gas-phase dissociative electron attachment e⁻ + PMe2(SMe) → PMe(SMe) + CH3⁻ by CCSD(T)//ωB97X-D3(BJ) (remark: not checked against measurements) => thermochemical threshold energy at 0 K 2.83 eV
gas-phase dissociative ionization e⁻ + AlH(OMe)2 → Al(OMe)2 + H⁺ + 2 e⁻ by PBE0-D3(BJ)//ωB97X-D3(BJ) (remark: not checked against measurements) => thermochemical threshold energy at 0 K 17.09 eV
reaction HfF₄(C₂H₄)(g) + e⁻ → HfF₄(g) + C₂H₄⁺(g) + 2e⁻ by ωB97M-V//ωB97X-D3(BJ) (remark: not checked against measurements) => thermochemical threshold energy at 0 K 10.60 eV
gas-phase dissociative electron attachment e⁻ + TaCl4(dmae) → TaCl4 + dmae⁻, dmae: 2-dimethylaminoethoxo by PBE0-D3(BJ)//ωB97X-D3(BJ) (remark: not checked against measurements) => thermochemical threshold energy at 0 K 3.13 eV
appearance of F⁺ from gaseous CH₂FCF₂ under electron impact (co-products: CH₂FCF + 2 e⁻), parent molecule: 1,1,2-trifluoroethyl radical by PBE0-D3(BJ)//ωB97X-D3(BJ) (remark: not checked against measurements) => thermochemical threshold energy at 0 K 22.22 eV
dissociative electron attachment to gas-phase HfCl₃(OAc) producing HfCl₃⁻ and OAc by ωB97M-V//ωB97X-D3(BJ) (remark: not checked against measurements) => thermochemical threshold energy at 0 K 4.43 eV
WCl₄(OH₂) + Cl⁻ channel of DEA to gaseous WCl₅(OH₂) by ωB97M-V//ωB97X-D3(BJ) (remark: not checked against measurements) => thermochemical threshold energy at 0 K -1.04 eV
the gas-phase ion-pair formation e⁻ + GaCpMe → GaMe⁺ + Cp⁻ + e⁻ by PBE0-D3(BJ)//ωB97X-D3(BJ) (remark: not checked against measurements) => thermochemical threshold energy at 0 K 7.29 eV